DFT results

formula & symmetry & case & theory & remark & surface energy [J/m²] & measured \\
\hline
C2TaTi (11-20) surface & R-3m & 9.3 Å thick film & DFT-PBEsol & - & 3.9 & - \\
zinc blende AlAs (1 1 0) surface & - & 4.0 Å thick film & revPBE+D3(BJ) & - & 1.0 & - \\
Pb3STe2 (1 0 0) surface & I4/mmm & 11.1 Å thick film & MACE-MPA-0 (machine-learned potential) & - & 0.2 & - \\
beta-N4Sn3 (0001) surface & - & 5.2 Å thick film & DFT-PBE & doubtful: it includes the strain energy of another functional's geometry & 1.5 & - \\
Cd3Nb (1 1 1) surface & Pm-3m & 4.9 Å thick film & BLYP & doubtful: it includes the strain energy of another functional's geometry & 0.7 & - \\
tetragonal HfO2 (1 0 0) surface & - & 5.4 Å thick film & DFT-PBE & - & 1.7 & - \\
TiHfCN & P4/mmm & (110) surface, 8.9 Å film & DFT-PBEsol & doubtful: it includes the strain energy of another functional's geometry & 1.8 & - \\
BiSb3Se3Te3 (0 1 0) surface & Cm & 6.3 Å thick film & PET-OMat-S (machine-learned potential) & - & 0.3 & - \\
LiAlS2 & R3m & (11-20) surface, 7.5 Å film & vdW-DF-cx & doubtful: it includes the strain energy of another functional's geometry & 0.5 & - \\
B4CoMn (1 1 0) surface & Pmm2 & 9.4 Å thick film & DFT-PBEsol & - & 2.6 & - \\
CoCu (11-20) surface & P-6m2 & 6.1 Å thick film & DFT (LDA) & - & 2.9 & - \\
face-centered cubic Co (1 1 1) surface & - & 8.1 Å thick film & WC & doubtful: it includes the strain energy of another functional's geometry & 2.4 & Co (Fm-3m): mean surface energy 2.282 J/m² (high temperature, near melting point) \\